Computed values

crystal  system  method  remark  result
2H-stacked MoSe2 (P63/mmc) in which arsenic substitutes for 1.56% of the selenium atoms (impurity density 5.0×10²⁰ cm⁻³)  non-SOC calculation, bulk layered phase, ordered array of charge-neutral dopants, undoped lattice constants from r2SCAN+rVV10  TASK on r²SCAN+rVV10 geometries  not checked against measurements  calculated EC − EV of the undoped host 1.223 eV
gas-phase dissociation Rh(allyl)(CO) → Rh(CO) + allyl  -  B2GP-PLYP-D3(BJ)//ωB97X-D3(BJ)  not checked against measurements  BDE(0 K) 3.07 eV
Ir SIA diffusion along the Σ3(112)[1-10] STGB of CsCl-type IrAl  -  DFT (PBEsol)  not checked against measurements  point-defect segregation energy from bulk IrAl (negative if exothermic) -2.70 eV
splitting of surface-bound MoO(NH2)Cl4 into surface-bound MoO(NH2)Cl3 and one chlorine adatom on the (001) face of beta-Mo2N terminated by molybdenum and nitrogen  -  rev-vdW-DF2  this method puts whole depositions too far uphill  reaction energy at infinite separation of the adsorbed species -2.57 eV